LaAcCs<sub>2</sub>Se<sub>3</sub>S (Pm) / PET-MAD-S 1.6 (machine-learned potential) / bulk elastic modulus 34 GPa
Mg3Zn5S5Se3 (P3m1) / LAK / calculated band gap 2.51 eV
AgAuCl<sub>6</sub> (R-3), -1.5% biaxial strain in the (0001) plane, other dimensions held / DFT (PBEsol) / min. optical phonon freq. at Γ (imag. as negative) 56.11 cm^-1
ScLiTe<sub>2</sub> (P-3m1) / DFT (PBEsol) / harmonic mean of the directional hole effective masses 0.251 m_e / G<sub>Hill</sub> 27.54 GPa / Hill-averaged Young's modulus 66.88 GPa / elastic stiffness coefficient c<sub>11</sub> 81.68 GPa / elastic stiffness coefficient c<sub>12</sub> 27.10 GPa
wurtzite BP (P6<sub>3</sub>mc) / HSE06 hybrid DFT / calculated band gap 1.71 eV; vs measured: BP (zinc blende, F-43m): band gap 2.02 eV (single crystal, 298 K, indirect, photo-emf at Au contact)
BiInSb2Se6 (R3m) / OFR2 / harmonic mean of the directional hole effective masses 0.714 m_e
Mg3Cd3Se2Te4 (P3m1) / PBEsol+D3(BJ) (remark: doubtful: it includes the strain energy of another functional's geometry) / E<sub>form</sub> -0.61 eV per atom
CuMoTi (P4/nmm) / HSE06 hybrid DFT / E<sub>form</sub> -0.15 eV per atom
Pd<sub>3</sub>Se<sub>2</sub> (R32), at 10 GPa / DFT (PBEsol) / DOS within ~0.2 eV of E<sub>F</sub> 0.322 states/eV per atom
TaS<sub>2</sub>H (R3m) / PET-OMAD-S+D3(BJ) (machine-learned potential) / elastic stiffness coefficient c<sub>44</sub> 18.44 GPa / ν (Hill average) 0.245
LaGdGa2Al6 (Amm2) / PET-OMat-S (machine-learned potential) / aggregate shear-wave velocity V<sub>S</sub> 2.522 km s⁻¹ / elastic Debye temperature θ<sub>D</sub> 307.2 K
Cu<sub>4</sub>PtNb (F-43m), -1.6% biaxial strain in the (110) plane / MACE-MPA-0 (machine-learned potential) (remark: without LO-TO splitting) / top zone-centre optical mode 340 cm^-1
CaAl2Se4 (I-42m) / TASK / electron effective mass m* 0.36 m_e
SnPb<sub>3</sub>S<sub>4</sub> (R-3m), at 4 GPa / r2SCAN meta-GGA / lattice parameter along the a axis 4.111 angstrom / c-axis length 40.31 angstrom / calculated density 7.335 g/cc / mean NN distance 2.898 angstrom / distance from lead to the closest atom in its first coordination shell 2.921 angstrom / longest Pb bond length in the first coordination shell 2.929 angstrom
Sr2CuO4 (I4/mmm), at 4 GPa / r2SCAN meta-GGA (remark: without LO-TO splitting) / top zone-centre optical mode 595 cm^-1
GaFe<sub>2</sub>B<sub>2</sub> (P2/m) / DFT (PBEsol) (remark: doubtful: it relaxed to a cell whose proportions differ from the given one's by over 8%) / DOS within ~0.4 eV of E<sub>F</sub> 0.505 states/eV per atom / spin polarization near the Fermi level -12.44 % / maximum zone-centre vibrational frequency of the computational cell 910.5 cm^-1 / max. atomic spin moment m<sub>s</sub> 1.242 μ_B